Simulation summary

According to r2SCAN, monoclinic Ba6Ge2N [P21/c] has an electron density-of-states effective mass of 1.5 mₑ, an effective DOS Nc (T = 300 K) of 4.8e+19 per cm³, an energy of the next same-spin conduction band above the lowest conduction band of 0.06 eV, a hole mass of 1.6 mₑ, an effective hole mass for density of states calculations of 3.3 mₑ and a hole effective density of states (Nv) at 300 K of 1.5e+20 per cm³.
At the r2SCAN level, triclinic Na3GdF7 [P1] shows an electron density-of-states effective mass of 9.8 mₑ, an effective DOS Nc (T = 300 K) of 7.7e+20 per cm³, a hole mass of 5.2 mₑ, an effective hole mass for density of states calculations of 8.8 mₑ, a hole effective density of states (Nv) at 300 K of 6.5e+20 per cm³ and an E(VB) − E(VB−1) in the spin channel of the valence-band maximum of 0.05 eV.
At the r2SCAN+rVV10 level, triclinic KRuCl4 [P-1] shows an electron density-of-states effective mass of 7.1 mₑ, an effective DOS Nc (T = 300 K) of 4.7e+20 per cm³, an energy of the next same-spin conduction band above the lowest conduction band of 0.01 eV, a hole mass of 13 mₑ, an effective hole mass for density of states calculations of 9.4 mₑ and a hole effective density of states (Nv) at 300 K of 7.2e+20 per cm³.
According to r2SCAN+rVV10, monoclinic Rb2Hg3UBr6 [C2/m] has an electron density-of-states effective mass of 7.5 mₑ, an effective DOS Nc (T = 300 K) of 5.1e+20 per cm³, an energy of the next same-spin conduction band above the lowest conduction band of 0.39 eV, a spin splitting between the conduction band edges of 1.01 eV, a hole mass of 3.5 mₑ and an effective hole mass for density of states calculations of 2.2 mₑ.
According to r2SCAN+U+rVV10, orthorhombic K2NiI2Br2 [Fmmm] has an electron density-of-states effective mass of 17 mₑ, an effective DOS Nc (T = 300 K) of 1.8e+21 per cm³, an energy of the next same-spin conduction band above the lowest conduction band of 0.32 eV, a hole mass of 1.0 mₑ, an effective hole mass for density of states calculations of 3.4 mₑ and a hole effective density of states (Nv) at 300 K of 1.6e+20 per cm³.
At the r2SCAN level, KLiBiF6 [P-31c] shows an electron density-of-states effective mass of 6.3 mₑ, an effective DOS Nc (T = 300 K) of 4e+20 per cm³ and a hole mass of 13 mₑ.
According to r2SCAN+U+rVV10, monoclinic Tl2Fe2Cl7 [Cm] has an electron density-of-states effective mass of 22 mₑ, an effective DOS Nc (T = 300 K) of 2.6e+21 per cm³, an energy of the next same-spin conduction band above the lowest conduction band of 0.00 eV, an effective hole mass for density of states calculations of 21 mₑ, a hole effective density of states (Nv) at 300 K of 2.5e+21 per cm³ and an E(VB) − E(VB−1) in the spin channel of the valence-band maximum of 0.39 eV.
At the r2SCAN+U+rVV10 level, triclinic NaFe2Br8 [P-1] shows an electron density-of-states effective mass of 16 mₑ, an effective DOS Nc (T = 300 K) of 1.5e+21 per cm³, an energy of the next same-spin conduction band above the lowest conduction band of 1.23 eV, a hole mass of 4.3 mₑ, an effective hole mass for density of states calculations of 6.0 mₑ and a hole effective density of states (Nv) at 300 K of 3.7e+20 per cm³.
According to r2SCAN, triclinic NaMn5S8 [P1] has an electron density-of-states effective mass of 2.8 mₑ, an effective DOS Nc (T = 300 K) of 1.2e+20 per cm³, an energy of the next same-spin conduction band above the lowest conduction band of 0.10 eV, a hole mass of 2.3 mₑ, an effective hole mass for density of states calculations of 3.3 mₑ and a hole effective density of states (Nv) at 300 K of 1.5e+20 per cm³.
At the r2SCAN+U+rVV10 level, triclinic RbFe2AuBr8 [P-1] shows an electron density-of-states effective mass of 13 mₑ, an effective DOS Nc (T = 300 K) of 1.1e+21 per cm³, an energy of the next same-spin conduction band above the lowest conduction band of 0.00 eV, a hole mass of 9.1 mₑ, an effective hole mass for density of states calculations of 6.0 mₑ and a hole effective density of states (Nv) at 300 K of 3.6e+20 per cm³.
At the r2SCAN+U level, orthorhombic MnGeO3 [Pmma] shows an electron density-of-states effective mass of 0.34 mₑ, an effective DOS Nc (T = 300 K) of 5e+18 per cm³, an energy of the next same-spin conduction band above the lowest conduction band of 1.90 eV, a hole mass of 5.5 mₑ, an effective hole mass for density of states calculations of 7.8 mₑ and a hole effective density of states (Nv) at 300 K of 5.5e+20 per cm³.